Relaxed structures from a DFT study of P on C's site next to interstitial H in SiC (P63mc)

They can include metastable forms and reference structures, such as a clean host or a free molecule. Learned potentials proposed many of the starting structures, and made any amorphous part.

A periodic cell (C79HPSi80), relaxed in HSE06:
161
Lattice="-6.1558 10.6622 0 7.6948 -2.6655 -10.0772 -12.3116 -5.3311 0" pbc="T T T"
Si -6.153 -5.334 -10.073
Si -0.002 -5.329 -10.069
Si -1.537 -2.668 -10.076
Si 3.082 0.002 -10.075
Si -4.618 2.668 -10.074
C -6.147 -5.339 -8.188
C -3.079 -5.284 -8.223
C -7.672 -2.702 -8.189
C -4.616 -2.662 -8.188
C -1.535 -2.661 -8.189
C 1.537 -2.661 -8.19
C 4.604 -2.668 -8.19
C -6.101 -0.003 -8.188
C -3.058 0 -8.19
C 0.001 -0.014 -8.192
C 3.082 0.002 -8.187
P -9.234 0.09 -8.178
C 1.518 2.627 -8.19
C -10.849 2.683 -8.233
C -7.619 2.69 -8.228
C -4.607 2.666 -8.185
C -1.542 2.661 -8.189
C -6.162 5.343 -8.185
C -3.101 5.332 -8.191
C -0.058 5.323 -8.193
Si -6.137 -3.588 -7.558
Si 0.001 -3.553 -7.561
Si -3.075 -3.545 -7.57
Si -4.578 -0.891 -7.557
Si -1.53 -0.895 -7.56
Si 1.544 -0.89 -7.562
Si 4.626 -0.888 -7.561
Si -0.017 1.747 -7.561
Si -6.142 1.78 -7.555
Si -3.077 1.775 -7.558
Si 3.08 1.772 -7.55
Si -4.636 4.447 -7.56
Si -1.582 4.439 -7.562
Si -3.087 7.11 -7.563
Si -0.015 7.108 -7.561
Si -4.584 -6.225 -7.546
Si -7.512 -0.99 -7.483
Si 1.355 4.341 -7.485
Si -7.723 4.45 -7.549
Si -9.234 2.194 -7.422
H -9.238 3.628 -6.87
C -7.698 -6.219 -5.665
C -6.155 -3.557 -5.66
C -3.08 -3.553 -5.672
C -9.234 -3.548 -5.659
C -4.61 -0.89 -5.662
C -1.538 -0.89 -5.667
C 1.54 -0.886 -5.667
C -12.31 1.772 -5.664
C -6.155 1.775 -5.657
C -3.078 1.775 -5.664
C -0.004 1.773 -5.667
C -4.616 4.443 -5.663
C -1.544 4.44 -5.668
C -6.153 7.114 -5.665
C -3.079 7.108 -5.668
C -10.8 -0.908 -5.624
C -7.667 -0.905 -5.623
C -9.234 1.78 -5.589
C -10.797 4.456 -5.64
C -7.674 4.459 -5.644
Si -1.544 -2.669 -5.053
Si -4.616 7.999 -5.05
Si -1.536 7.995 -5.05
Si -6.165 -5.329 -5.027
Si -7.687 -2.68 -5.019
Si -4.614 -2.669 -5.041
Si -9.234 -0.006 -5.037
Si -6.138 0.005 -5.019
Si -3.074 -0.001 -5.04
Si -0.002 -0.001 -5.048
Si 3.078 0.002 -5.048
Si 1.532 2.648 -5.019
Si -10.783 2.675 -5.01
Si -7.685 2.677 -5.01
Si -4.616 2.667 -5.039
Si -1.543 2.664 -5.043
Si -9.236 5.333 -5.037
Si -6.15 5.338 -5.038
Si -3.079 5.33 -5.048
Si -0.017 5.334 -5.023
C -9.232 -5.322 -3.163
C -4.62 -2.666 -3.151
C -3.079 0 -3.153
C -0.003 0.007 -3.166
C -13.842 2.663 -3.164
C -1.539 2.667 -3.157
C -6.156 5.33 -3.153
C -3.071 5.328 -3.162
C -7.706 7.992 -3.167
C -4.616 7.997 -3.157
C -10.775 -2.671 -3.14
C -7.694 -2.668 -3.141
C -12.316 0.002 -3.142
C -9.234 -0.007 -3.148
C -6.15 0.002 -3.138
C -10.779 2.667 -3.129
C -7.687 2.668 -3.13
C -4.614 2.667 -3.149
C -12.317 5.333 -3.141
C -9.236 5.332 -3.146
Si -15.37 3.565 -2.56
Si -4.614 6.201 -2.552
Si -6.178 8.893 -2.563
Si -10.774 -4.447 -2.519
Si -7.693 -4.44 -2.514
Si -12.316 -1.778 -2.518
Si -9.232 -1.78 -2.514
Si -6.155 -1.777 -2.514
Si -3.083 -1.777 -2.524
Si -13.852 0.891 -2.521
Si -10.772 0.887 -2.514
Si -7.694 0.887 -2.515
Si -4.613 0.892 -2.514
Si -1.543 0.892 -2.527
Si -12.313 3.557 -2.512
Si -9.233 3.556 -2.513
Si -6.151 3.555 -2.513
Si -3.075 3.553 -2.522
Si -10.775 6.22 -2.517
Si -7.696 6.219 -2.525
C -15.361 3.566 -0.678
C -4.615 6.193 -0.664
C -6.186 8.895 -0.681
C -10.774 -4.444 -0.627
C -12.317 -1.775 -0.631
C -9.231 -1.776 -0.629
C -6.158 -1.775 -0.624
C -13.85 0.89 -0.626
C -10.772 0.887 -0.621
C -7.695 0.887 -0.624
C -4.617 0.891 -0.622
C -1.546 0.892 -0.639
C -12.31 3.555 -0.619
C -9.232 3.554 -0.621
C -6.153 3.554 -0.62
C -3.075 3.554 -0.626
C -13.846 6.225 -0.629
C -10.773 6.22 -0.622
C -7.696 6.218 -0.628
C -9.239 8.885 -0.628
Si -4.617 8.002 -0.251
Si -10.773 -2.655 -0.009
Si -15.381 -0.004 -0.006
Si -12.31 -0.003 0
Si -6.156 0.001 0
Si -3.079 0.002 -0.002
Si -0.012 0.004 -0.017
Si -13.843 2.662 -0.005
Si -10.769 2.664 0
Si -7.694 2.662 -0.002
Si -15.38 5.337 -0.012
Si -9.237 5.33 -0.001
Si -6.162 5.328 -0.008
Si -10.78 7.997 -0.001
Si -7.705 7.992 -0.011

A periodic cell (C79HPSi80, charge +1, net moment 1 μB), relaxed in HSE06:
161
Lattice="-6.1558 10.6622 0 7.6948 -2.6655 -10.0772 -12.3116 -5.3311 0" pbc="T T T"
Si 0.004 -5.326 -10.071
Si -4.621 -2.671 -10.073
Si -1.53 -2.666 -10.072
Si -6.158 -0.001 -10.073
Si -3.079 -0.004 -10.071
Si -7.701 2.665 -10.073
Si -4.619 2.666 -10.07
Si -1.537 2.664 -10.073
Si 1.546 2.665 -10.072
Si -3.076 5.333 -10.075
Si 0.002 5.331 -10.075
C -6.191 -5.313 -8.252
C -3.057 -5.299 -8.252
C -10.791 2.633 -8.254
C -7.7 -2.664 -8.194
C -4.621 -2.667 -8.181
C -1.53 -2.662 -8.186
C 1.541 -2.664 -8.19
C 4.616 -2.665 -8.188
C -9.237 0.002 -8.191
C -6.158 0 -8.186
C -3.08 -0.002 -8.186
C 0 0.002 -8.191
C 3.073 0.003 -8.195
C -7.696 2.665 -8.184
C -4.618 2.666 -8.185
C -1.54 2.662 -8.188
C 1.54 2.665 -8.187
C -6.155 5.335 -8.185
C -3.076 5.332 -8.189
C -0.001 5.326 -8.189
Si -4.623 -6.216 -7.844
Si 0.006 -3.552 -7.556
Si -6.165 -3.55 -7.572
Si -3.07 -3.541 -7.57
Si -7.698 -0.887 -7.563
Si -4.62 -0.887 -7.557
Si -1.536 -0.883 -7.56
Si 1.536 -0.887 -7.563
Si 4.606 -0.886 -7.575
Si -9.24 1.783 -7.563
Si -6.156 1.777 -7.557
Si -3.08 1.775 -7.558
Si 0 1.777 -7.56
Si 3.075 1.777 -7.562
Si -7.699 4.445 -7.562
Si -4.614 4.444 -7.558
Si -1.541 4.437 -7.561
Si 1.54 4.44 -7.56
Si -3.079 7.108 -7.56
Si -0.008 7.097 -7.571
H -9.486 3.702 -6.599
C -7.737 -6.222 -5.669
C -9.236 -3.555 -5.665
C -6.173 -3.525 -5.668
C -3.045 -3.504 -5.665
C -10.771 -0.898 -5.663
C -7.688 -0.894 -5.666
C -4.619 -0.89 -5.664
C -1.534 -0.869 -5.667
C 1.525 -0.888 -5.668
C -12.338 1.725 -5.665
C -9.213 1.721 -5.651
C -6.155 1.776 -5.663
C -3.083 1.77 -5.666
C 0 1.779 -5.666
P -10.74 4.424 -5.679
C -4.592 4.441 -5.664
C -1.544 4.422 -5.668
C -6.144 7.115 -5.66
C -3.074 7.108 -5.666
C -7.628 4.454 -5.649
Si -4.613 -2.656 -5.033
Si -7.711 -2.647 -5.039
Si -1.508 -2.626 -5.039
Si -9.219 -0.042 -5.033
Si -6.154 0 -5.038
Si -3.081 0 -5.042
Si -0.003 0.009 -5.043
Si 3.04 0.003 -5.04
Si -7.683 2.66 -5.026
Si -4.614 2.664 -5.042
Si -1.546 2.653 -5.045
Si 1.535 2.661 -5.042
Si -6.099 5.341 -5.031
Si -3.065 5.33 -5.042
Si -0.016 5.286 -5.039
Si -4.608 8 -5.041
Si -1.545 7.988 -5.033
Si -6.367 -5.214 -4.946
Si -10.78 2.404 -4.934
Si -9.007 5.468 -4.935
C -10.771 -2.667 -3.153
C -7.693 -2.667 -3.151
C -6.156 -0.001 -3.151
C -3.082 -0.003 -3.156
C -0.001 0 -3.156
C -4.62 2.664 -3.156
C -1.543 2.662 -3.158
C -3.072 5.334 -3.156
C -7.689 8 -3.151
C -4.609 7.998 -3.154
C -9.236 -5.331 -3.15
C -4.615 -2.665 -3.149
C -12.311 -0.007 -3.15
C -9.231 -0.006 -3.145
C -10.774 2.633 -3.095
C -13.85 2.664 -3.148
C -7.692 2.665 -3.145
C -12.33 5.34 -3.103
C -9.206 5.348 -3.097
C -6.143 5.336 -3.142
Si -10.776 -4.443 -2.526
Si -7.719 -4.43 -2.484
Si -12.316 -1.784 -2.53
Si -9.229 -1.779 -2.523
Si -6.155 -1.775 -2.516
Si -3.073 -1.774 -2.518
Si -13.849 0.883 -2.517
Si -10.772 0.854 -2.48
Si -7.692 0.885 -2.515
Si -4.617 0.888 -2.522
Si -1.545 0.886 -2.534
Si -12.322 3.544 -2.501
Si -9.222 3.547 -2.504
Si -15.39 3.555 -2.516
Si -6.15 3.556 -2.517
Si -3.084 3.556 -2.535
Si -10.77 6.233 -2.503
Si -7.663 6.236 -2.481
Si -4.605 6.223 -2.516
Si -6.149 8.884 -2.53
C -10.774 -4.443 -0.635
C -12.315 -1.777 -0.64
C -9.218 -1.77 -0.639
C -6.153 -1.777 -0.624
C -13.849 0.888 -0.623
C -10.772 0.876 -0.601
C -7.693 0.89 -0.623
C -4.617 0.889 -0.627
C -1.545 0.887 -0.644
C -15.389 3.556 -0.622
C -12.313 3.553 -0.616
C -9.235 3.552 -0.619
C -6.158 3.557 -0.625
C -3.094 3.563 -0.648
C -13.858 6.224 -0.605
C -10.773 6.22 -0.617
C -7.686 6.222 -0.604
C -4.613 6.222 -0.624
C -9.231 8.884 -0.624
C -6.154 8.87 -0.644
Si -10.755 -2.651 -0.05
Si -0.006 -0.023 -0.053
Si -1.563 2.675 -0.056
Si -6.154 0.001 -0.001
Si -3.079 0 -0.007
Si -7.693 2.666 0.001
Si -4.622 2.667 -0.009
Si -3.08 5.333 -0.007
Si -4.616 7.995 -0.003

A periodic cell (C79HPSi80, charge +2), relaxed in HSE06:
161
Lattice="-6.1558 10.6622 0 7.6948 -2.6655 -10.0772 -12.3116 -5.3311 0" pbc="T T T"
Si -1.546 -2.668 -10.075
Si -7.694 2.662 -10.076
Si -4.62 2.661 -10.076
Si 0.015 5.323 -10.074
H 5.178 -2.205 -8.903
P -6.16 -5.333 -8.208
C -3.028 -5.331 -8.184
C -1.54 -2.665 -8.187
C 1.534 -2.662 -8.202
C -7.723 -2.628 -8.19
C -4.59 -2.622 -8.187
C -9.24 -0.003 -8.193
C -6.158 0.003 -8.188
C -3.072 0.018 -8.192
C -0.022 0.002 -8.192
C 3.025 -0.002 -8.187
C -10.756 2.623 -8.184
C -7.691 2.665 -8.187
C -4.615 2.665 -8.19
C -1.537 2.672 -8.191
C 1.536 2.663 -8.189
C -6.136 5.333 -8.194
C -3.074 5.32 -8.203
C 0.002 5.332 -8.185
C 4.632 -2.686 -8.066
Si -0.004 -3.558 -7.56
Si -7.712 -0.86 -7.557
Si -1.55 -0.886 -7.561
Si 1.49 -0.886 -7.559
Si -4.6 -0.849 -7.561
Si -9.21 1.748 -7.553
Si -6.152 1.778 -7.561
Si -3.073 1.786 -7.562
Si -0.006 1.778 -7.561
Si -7.651 4.441 -7.554
Si -4.613 4.435 -7.563
Si -1.534 4.439 -7.559
Si 1.541 4.435 -7.554
Si -3.123 7.069 -7.579
Si -4.409 -6.337 -7.463
Si -3.069 -3.55 -7.544
Si -6.156 -3.311 -7.474
Si 3.065 1.786 -7.543
Si 0.047 7.065 -7.481
Si 4.397 -0.946 -7.386
C -9.232 -3.557 -5.654
C -3.079 -3.556 -5.654
C -10.773 -0.89 -5.662
C -7.701 -0.887 -5.664
C -4.619 -0.884 -5.667
C -1.543 -0.89 -5.666
C 1.537 -0.889 -5.667
C -9.23 1.774 -5.659
C -6.158 1.777 -5.67
C -3.077 1.78 -5.667
C 0 1.777 -5.667
C -7.686 4.443 -5.661
C -4.612 4.446 -5.672
C -1.535 4.447 -5.667
C -6.151 7.107 -5.669
C -3.069 7.113 -5.687
C -7.722 -6.219 -5.57
C -6.158 -3.525 -5.624
C -12.299 1.775 -5.62
C -10.747 4.427 -5.613
Si -3.082 0.001 -5.058
Si -0.001 -0.002 -5.055
Si -4.621 2.668 -5.061
Si -1.538 2.669 -5.055
Si -3.075 5.333 -5.054
Si -9.264 -5.318 -4.992
Si -6.148 -5.323 -5.024
Si -7.709 -2.652 -5.014
Si -4.606 -2.653 -5.025
Si -1.533 -2.667 -5.048
Si -12.308 -0.008 -5.028
Si -9.236 -0.002 -5.033
Si -6.163 0.002 -5.049
Si -13.853 2.648 -5.001
Si -10.756 2.65 -4.996
Si -7.69 2.665 -5.037
Si 1.537 2.664 -5.044
Si -9.21 5.336 -5.011
Si -6.149 5.332 -5.04
Si -4.616 7.997 -5.045
C -10.767 -2.67 -3.158
C -12.311 0.004 -3.15
C -6.169 -0.004 -3.161
C -3.09 -0.008 -3.158
C 0.01 -0.008 -3.171
C -4.63 2.669 -3.176
C -1.54 2.671 -3.157
C -6.154 5.331 -3.151
C -3.079 5.342 -3.169
C -7.687 7.99 -3.159
C -4.613 7.995 -3.156
C -9.244 -5.328 -3.123
C -7.7 -2.665 -3.137
C -4.621 -2.671 -3.147
C -9.239 -0.002 -3.147
C -13.854 2.658 -3.13
C -10.77 2.662 -3.126
C -7.698 2.665 -3.15
C -12.311 5.331 -3.145
C -9.227 5.333 -3.135
Si -12.289 -1.766 -2.555
Si -3.076 -1.809 -2.561
Si -4.646 0.9 -2.572
Si -1.526 0.873 -2.601
Si -3.105 3.569 -2.571
Si -10.778 -4.439 -2.514
Si -7.697 -4.442 -2.51
Si -9.236 -1.776 -2.514
Si -6.161 -1.778 -2.523
Si -13.852 0.883 -2.516
Si -10.771 0.887 -2.509
Si -7.704 0.889 -2.522
Si -15.393 3.552 -2.509
Si -12.312 3.552 -2.509
Si -9.231 3.554 -2.509
Si -6.164 3.556 -2.525
Si -10.772 6.213 -2.515
Si -7.688 6.217 -2.514
Si -4.619 6.221 -2.525
Si -6.151 8.88 -2.531
C -12.289 -1.768 -0.664
C -4.65 0.895 -0.656
C -1.54 0.852 -0.7
C -3.113 3.569 -0.678
C -10.782 -4.444 -0.619
C -9.237 -1.779 -0.621
C -6.158 -1.779 -0.63
C -13.854 0.885 -0.622
C -10.775 0.888 -0.618
C -7.704 0.887 -0.628
C -6.16 3.55 -0.626
C -15.393 3.552 -0.619
C -12.315 3.552 -0.62
C -9.234 3.556 -0.621
C -13.853 6.217 -0.62
C -10.776 6.212 -0.625
C -7.693 6.221 -0.62
C -4.62 6.219 -0.629
C -9.238 8.844 -0.649
C -6.156 8.88 -0.632
Si -3.126 -0.039 -0.344
Si -1.549 2.671 -0.292
Si -10.765 -2.672 -0.002
Si -7.697 -2.67 -0.003
Si -12.313 0.01 -0.005
Si -6.183 -0.01 -0.011
Si -13.852 2.667 0.001
Si -10.773 2.669 -0.001
Si -7.704 2.664 -0.003
Si -4.628 2.67 -0.011
Si -9.233 5.33 0
Si -6.155 5.329 -0.001
Si -3.082 5.344 -0.01
Si -10.792 7.976 -0.01
Si -4.615 7.992 -0.004
Si -6.143 10.643 -0.009

A periodic cell (C79HPSi80, charge +1, net moment 1 μB), relaxed in HSE06:
161
Lattice="-6.1558 10.6622 0 7.6948 -2.6655 -10.0772 -12.3116 -5.3311 0" pbc="T T T"
Si -7.689 2.668 -10.075
H 4.638 -2.583 -8.92
P -6.17 -5.361 -8.22
C -3.025 -5.329 -8.185
C -1.535 -2.665 -8.191
C 1.548 -2.669 -8.192
C -7.719 -2.631 -8.193
C -4.588 -2.626 -8.191
C -9.239 0 -8.194
C -6.156 0.004 -8.19
C -3.067 0.019 -8.197
C -0.011 0.003 -8.194
C 3.038 -0.012 -8.187
C -10.764 2.628 -8.182
C -7.691 2.668 -8.187
C -4.614 2.666 -8.192
C -1.53 2.679 -8.192
C 1.541 2.666 -8.19
C -6.132 5.335 -8.195
C -3.075 5.326 -8.194
C 0 5.348 -8.184
C -1.57 7.941 -7.797
Si 0.004 -3.554 -7.563
Si -7.711 -0.863 -7.562
Si -4.597 -0.852 -7.568
Si -1.542 -0.885 -7.569
Si 1.504 -0.894 -7.559
Si -9.216 1.754 -7.554
Si -6.151 1.78 -7.564
Si -3.068 1.79 -7.57
Si 0 1.781 -7.565
Si -7.648 4.445 -7.555
Si -4.607 4.437 -7.565
Si 1.537 4.443 -7.558
Si -1.534 4.452 -7.558
Si -4.411 -6.333 -7.463
Si -3.065 -3.549 -7.548
Si -6.155 -3.332 -7.485
Si 3.069 1.778 -7.548
Si -3.136 7.052 -7.474
Si 0.032 7.083 -7.454
Si 4.403 -0.967 -7.359
C -9.231 -3.557 -5.656
C -3.077 -3.554 -5.659
C -10.771 -0.888 -5.663
C -7.702 -0.888 -5.671
C -4.615 -0.883 -5.679
C -1.536 -0.888 -5.679
C 1.548 -0.895 -5.667
C -9.226 1.777 -5.658
C -6.155 1.777 -5.675
C -3.073 1.784 -5.68
C 0.004 1.779 -5.674
C -7.683 4.445 -5.661
C -4.613 4.445 -5.674
C -1.534 4.459 -5.666
C -6.152 7.108 -5.671
C -6.155 -3.527 -5.633
C -12.283 1.773 -5.586
C -10.744 4.43 -5.609
C -3.105 7.092 -5.599
C -7.716 -6.203 -5.539
Si -1.528 -2.664 -5.055
Si -6.161 -0.001 -5.06
Si -3.075 0.005 -5.076
Si 0.01 -0.005 -5.068
Si -4.617 2.671 -5.07
Si -1.536 2.679 -5.067
Si -9.257 -5.315 -4.984
Si -6.146 -5.319 -5.014
Si -7.706 -2.654 -5.02
Si -4.607 -2.651 -5.035
Si -12.303 -0.003 -5.019
Si -9.234 0 -5.036
Si -13.855 2.648 -4.994
Si -10.75 2.652 -4.985
Si -7.685 2.666 -5.039
Si 1.541 2.666 -5.047
Si -9.208 5.339 -5.011
Si -6.145 5.335 -5.04
Si -3.083 5.324 -5.023
Si -4.628 7.995 -5.015
C -10.763 -2.667 -3.161
C -4.621 -2.667 -3.164
C -6.168 -0.007 -3.181
C -3.08 -0.002 -3.183
C 0.025 -0.01 -3.194
C -4.623 2.677 -3.192
C -1.535 2.684 -3.18
C -6.148 5.336 -3.151
C -7.678 7.995 -3.173
C -9.241 -5.324 -3.115
C -7.696 -2.663 -3.141
C -12.305 0.007 -3.143
C -9.233 0.001 -3.148
C -13.848 2.663 -3.116
C -10.759 2.67 -3.116
C -7.69 2.668 -3.15
C -12.3 5.337 -3.136
C -9.219 5.34 -3.134
C -3.075 5.336 -3.146
C -4.617 8.003 -3.134
Si -12.286 -1.763 -2.557
Si -3.071 -1.811 -2.579
Si -4.649 0.908 -2.595
Si -1.501 0.888 -2.638
Si -3.098 3.565 -2.569
Si -10.776 -4.438 -2.514
Si -7.691 -4.439 -2.509
Si -9.231 -1.774 -2.516
Si -6.153 -1.773 -2.529
Si -13.847 0.886 -2.509
Si -10.765 0.891 -2.508
Si -7.693 0.89 -2.523
Si -15.39 3.556 -2.502
Si -12.306 3.557 -2.504
Si -9.22 3.561 -2.505
Si -6.153 3.559 -2.526
Si -10.763 6.224 -2.51
Si -7.681 6.227 -2.514
Si -4.614 6.224 -2.518
Si -6.153 8.89 -2.528
C -1.482 0.883 -0.769
C -12.279 -1.759 -0.667
C -4.653 0.911 -0.71
C -3.102 3.566 -0.679
C -9.228 8.851 -0.693
C -10.773 -4.441 -0.619
C -9.23 -1.776 -0.623
C -6.149 -1.773 -0.635
C -13.847 0.889 -0.617
C -10.765 0.893 -0.618
C -7.689 0.888 -0.626
C -15.388 3.557 -0.613
C -12.307 3.559 -0.617
C -9.222 3.564 -0.619
C -6.148 3.557 -0.627
C -13.845 6.223 -0.619
C -10.766 6.227 -0.62
C -7.683 6.232 -0.62
C -4.614 6.224 -0.624
C -6.155 8.893 -0.631
Si -3.071 0.009 -0.481
Si -1.534 2.666 -0.3
Si -10.761 -2.67 -0.004
Si -7.686 -2.663 -0.005
Si -12.305 0.013 -0.008
Si -9.229 0.001 -0.001
Si -6.151 -0.003 -0.01
Si 0.008 -0.003 -0.01
Si -13.847 2.671 0.001
Si -10.763 2.676 -0.004
Si -7.689 2.667 -0.004
Si -4.617 2.657 -0.016
Si -12.305 5.336 0
Si -9.224 5.343 0
Si -6.15 5.334 -0.002
Si -3.076 5.34 -0.012
Si -10.77 8.004 -0.008
Si -7.688 8.01 -0.001
Si -4.616 8.001 -0.004

A periodic cell (C79HPSi80, charge +2), relaxed in HSE06:
161
Lattice="-6.1558 10.6622 0 7.6948 -2.6655 -10.0772 -12.3116 -5.3311 0" pbc="T T T"
Si -4.621 -2.676 -10.069
Si -1.535 -2.671 -10.07
Si -6.156 -0.013 -10.075
Si -3.079 -0.01 -10.07
Si -0.002 -0.006 -10.075
Si -4.613 2.655 -10.072
Si -1.538 2.656 -10.071
Si 1.542 2.657 -10.07
Si -0.001 5.321 -10.075
C -6.239 -5.303 -8.251
C -3.109 -5.295 -8.211
C -7.709 -2.665 -8.191
C -4.63 -2.667 -8.177
C -1.533 -2.668 -8.183
C 1.541 -2.668 -8.187
C 4.614 -2.669 -8.184
C -9.238 -0.001 -8.19
C -6.16 -0.011 -8.187
C -3.082 -0.009 -8.184
C -0.005 -0.003 -8.189
C 3.057 0.001 -8.193
C -10.783 2.63 -8.243
C -7.688 2.651 -8.186
C -4.613 2.658 -8.184
C -1.54 2.656 -8.186
C 1.536 2.661 -8.184
C -6.112 5.345 -8.2
C -3.064 5.328 -8.19
C 0.001 5.321 -8.188
Si -4.75 -6.246 -7.837
Si -6.181 -3.541 -7.56
Si -7.702 -0.892 -7.558
Si -4.622 -0.887 -7.551
Si -1.538 -0.882 -7.554
Si 1.527 -0.89 -7.558
Si 4.572 -0.893 -7.565
Si -9.238 1.763 -7.558
Si -6.137 1.751 -7.552
Si -3.073 1.767 -7.553
Si -0.001 1.772 -7.555
Si 3.067 1.774 -7.555
Si -4.574 4.432 -7.553
Si -1.534 4.429 -7.556
Si 1.538 4.434 -7.555
Si -3.079 7.102 -7.555
Si -0.016 7.084 -7.562
Si -3.081 -3.494 -7.548
Si 0.011 -3.542 -7.546
Si -7.497 4.366 -7.549
H -9.148 4.824 -7.248
C -7.75 -6.225 -5.663
C -9.242 -3.559 -5.658
C -6.185 -3.521 -5.66
C -3.05 -3.517 -5.658
C -10.773 -0.9 -5.658
C -7.694 -0.892 -5.663
C -4.62 -0.897 -5.66
C -1.538 -0.877 -5.662
C 1.518 -0.895 -5.663
C -12.338 1.722 -5.66
C -9.213 1.733 -5.66
C -6.153 1.767 -5.662
C -3.081 1.764 -5.661
C -0.002 1.773 -5.66
P -10.782 4.435 -5.665
C -7.626 4.434 -5.668
C -4.591 4.434 -5.663
C -1.544 4.417 -5.663
C -6.147 7.106 -5.657
C -3.076 7.101 -5.663
Si -4.622 -2.661 -5.026
Si -7.721 -2.645 -5.032
Si -1.51 -2.632 -5.031
Si -9.224 -0.039 -5.031
Si -6.155 -0.009 -5.033
Si -3.082 -0.006 -5.036
Si -0.007 0.003 -5.038
Si 3.031 -0.002 -5.034
Si -7.682 2.642 -5.023
Si -1.545 2.649 -5.037
Si -4.611 2.655 -5.037
Si 1.531 2.657 -5.036
Si -6.094 5.337 -5.024
Si -3.063 5.325 -5.037
Si -0.017 5.281 -5.032
Si -4.609 7.995 -5.036
Si -1.549 7.984 -5.029
Si -6.378 -5.213 -4.942
Si -10.779 2.411 -4.942
Si -9.017 5.45 -4.94
C -3.083 -0.01 -3.151
C -4.622 2.657 -3.154
C -3.075 5.327 -3.153
C -4.613 7.99 -3.151
C -9.239 -5.339 -3.144
C -10.774 -2.675 -3.142
C -7.699 -2.671 -3.141
C -4.616 -2.673 -3.146
C -12.313 -0.017 -3.14
C -9.235 -0.012 -3.141
C -6.157 -0.007 -3.148
C -0.004 -0.008 -3.15
C -10.775 2.628 -3.101
C -13.851 2.655 -3.145
C -7.694 2.657 -3.146
C -1.544 2.656 -3.147
C -12.338 5.336 -3.102
C -9.207 5.333 -3.106
C -6.147 5.326 -3.143
C -7.692 7.991 -3.147
Si -10.779 -4.456 -2.528
Si -7.72 -4.438 -2.483
Si -12.316 -1.793 -2.519
Si -9.235 -1.785 -2.517
Si -6.155 -1.78 -2.516
Si -3.075 -1.781 -2.516
Si -13.851 0.875 -2.514
Si -10.776 0.85 -2.479
Si -7.693 0.876 -2.512
Si -4.618 0.882 -2.518
Si -1.547 0.878 -2.528
Si -15.392 3.545 -2.516
Si -12.324 3.538 -2.503
Si -9.225 3.536 -2.503
Si -6.152 3.547 -2.515
Si -3.088 3.551 -2.533
Si -10.774 6.224 -2.506
Si -7.667 6.227 -2.482
Si -4.608 6.215 -2.515
Si -6.151 8.875 -2.527
C -10.772 -4.469 -0.628
C -12.308 -1.796 -0.609
C -9.228 -1.788 -0.615
C -6.149 -1.782 -0.625
C -13.85 0.875 -0.619
C -10.775 0.868 -0.599
C -7.696 0.88 -0.62
C -4.619 0.883 -0.623
C -1.546 0.879 -0.634
C -15.388 3.542 -0.621
C -12.313 3.544 -0.616
C -9.237 3.544 -0.619
C -6.163 3.549 -0.624
C -3.1 3.558 -0.647
C -13.856 6.215 -0.602
C -10.771 6.211 -0.619
C -7.69 6.213 -0.606
C -4.618 6.214 -0.623
C -9.231 8.878 -0.623
C -6.157 8.861 -0.64
Si -10.754 -2.699 -0.067
Si -1.579 2.669 -0.058
Si -6.167 10.624 -0.052
Si -7.678 -2.668 -0.012
Si -6.154 -0.004 0
Si -3.084 -0.008 -0.004
Si -4.629 2.661 -0.007
Si -15.386 5.311 -0.007
Si -3.085 5.327 -0.004
Si -10.766 7.99 -0.001
Si -4.618 7.985 -0.004
